DFT results

Calculations on Ag at the Σ17 (410)[001] symmetric tilt grain boundary in fcc Cu (substituting for Cu, 3.79 solute atoms per nm²) with r2SCAN yield a minimum Ag-Cu distance of 2.65 Å, a net atomic charge of the Ag solute from Bader analysis of -0.03 e and a dilation normal to the GB plane relative to the clean GB of 0.11 Å.